cubic Au4SrBa3 (Im-3m), neutral vacant strontium site, 32-atom host supercell | HSE06 hybrid DFT | density of states within about 0.4 eV of the Fermi level 0.637 states/eV per atom